Computed values

[r2SCAN] InGaZnO4 (amorphous, low density, 5.53 g/cm³), In atom (neighbours O at 2.05, 2.11 and 2.18 Å; nearest metal Zn at 3.30 Å; 2.51 Å from the defect) with the most spin in its sphere at an O vacancy holding one H (charge 0; as H on metal; the missing O was bonded to 3 In and 1 Ga; nearest metals Ga at 1.9 Å, In at 2.3 Å, In at 2.5 Å, In at 2.8 Å and In at 2.9 Å) (remark: a learned potential made the glass; this form is never the stable one in HSE06): s contribution to the local spin moment in the PAW sphere = 0.175 electrons, atomic p spin population (PAW sphere) = 0.112 electrons, d spin density integrated over the atom's PAW sphere = -0.006 electrons